[DFT (PBE)] A15 SiV3: DOS within ~0.2 eV of EF = 1.484 states/eV per atom
[DFT (r2SCAN)] HfN4Ti2Zr in I-4m2: DOS within ~0.2 eV of EF = 0.389 states/eV per atom